Calculated properties

Calculations on melt-quenched amorphous Se₀.₅₄₅As₀.₂₄Ge₀.₂₁₅ with a learned potential yield a mass density of 4.194 g cm⁻³, a number density of 32.96 atoms/nm³ and an average number of nearest neighbors per atom of 2.685.
With r2SCAN+rVV10, we obtain for melt-quenched amorphous Hf₀.₈₃Ba₀.₁₂Ta₀.₀₅Ox (remark: a learned potential made the glass) a mass density of 8.729 g cm⁻³, a modulus of elasticity in tension of 125 GPa, an average cation coordination number of 6.58, a bond length (mean) of 2.214 Å and a formation energy of -3.66 eV per atom.
Calculations on melt-quenched amorphous Y₀.₈₈Ta₀.₁₂Ox with r2SCAN+rVV10 (remark: a learned potential made the glass) yield a mass density of 5.605 g cm⁻³, a modulus of elasticity in tension of 110 GPa, an average cation coordination number of 6.25, a bond length (mean) of 2.258 Å and a formation energy of -3.74 eV per atom.
Calculations on melt-quenched amorphous Te₀.₅₉As₀.₄₁ with a learned potential yield a mass density of 5.434 g cm⁻³, a number density of 30.87 atoms/nm³ and an average number of nearest neighbors per atom of 2.60.
Calculations on melt-quenched amorphous Se₀.₄₇As₀.₄₂Ge₀.₁₁ with a learned potential yield a mass density of 4.248 g cm⁻³, a number density of 33.41 atoms/nm³ and an average number of nearest neighbors per atom of 2.654.
With a learned potential, we obtain for amorphous Si42Sr29Y29 oxynitride with 32% N a mass density of 4.056 g cm⁻³, a number density of 68.55 atoms/nm³ and an average cation coordination number of 5.475.
With r2SCAN+rVV10, we obtain for melt-quenched amorphous Ge₀.₄₉Te₀.₃₆In₀.₁₅ (remark: a learned potential made the glass) a mass density of 5.634 g cm⁻³, a modulus of elasticity in tension of 40.8 GPa, an average number of nearest neighbors per atom of 3.42, a bond length (mean) of 2.680 Å and a formation energy of -0.00654 eV per atom.
Calculations on melt-quenched amorphous Se₀.₄₃Te₀.₄₂Ga₀.₀₈In₀.₀₇ with r2SCAN+rVV10 (remark: a learned potential made the glass) yield a mass density of 5.257 g cm⁻³, a modulus of elasticity in tension of 21.5 GPa, a bond length (mean) of 2.631 Å and a formation energy of -0.155 eV per atom.
Calculations on melt-quenched amorphous Zr₀.₆₇B₀.₁₇N₀.₁₆ with r²SCAN (remark: a learned potential made the glass) yield a mass density of 6.281 g cm⁻³, an average number of nearest neighbors per atom of 11.0, a bond length (mean) of 2.900 Å and a formation energy of -0.643 eV per atom.
Calculations on melt-quenched amorphous silicon aluminum boron oxynitride (Si₀.₆₅Al₀.₃B₀.₀₅O₀.₈₃₈N₀.₆₅₈) with r2SCAN+rVV10 (remark: a learned potential made the glass) yield a mass density of 2.828 g cm⁻³, a modulus of elasticity in tension of 158 GPa, an average cation coordination number of 4.04, a bond length (mean) of 1.729 Å and a formation energy of -2.10 eV per atom.
With r2SCAN+rVV10, we obtain for amorphous Zr53Hf47 oxynitride with 13% N (remark: a learned potential made the glass) a mass density of 7.592 g cm⁻³, a modulus of elasticity in tension of 160 GPa, an average cation coordination number of 6.44, a bond length (mean) of 2.135 Å and a formation energy of -3.41 eV per atom.
With r2SCAN+rVV10, we obtain for amorphous La75Hf25 oxide (remark: a learned potential made the glass) a mass density of 7.004 g cm⁻³, a modulus of elasticity in tension of 96.5 GPa, an average cation coordination number of 6.53, a bond length (mean) of 2.383 Å and a formation energy of -3.73 eV per atom.